DFT results

## CeCoO3 (space group R-3c)
DFT (PBEsol) results
maximum local spin moment: 0.760 μ_B

## EuAgNiP2 (space group I-4m2)
DFT (PBEsol) results
maximum local spin moment: 6.465 μ_B

## tetragonal BiFeO3
DFT (PBE) results
maximum local spin moment: 3.928 μ_B
measured: BiFeO3 (R3c): ordered moment = 3.8 μB (for Fe, approximate)

## LiCoMn3O8 (space group R-3m)
DFT (r2SCAN) results
maximum local spin moment: 2.950 μ_B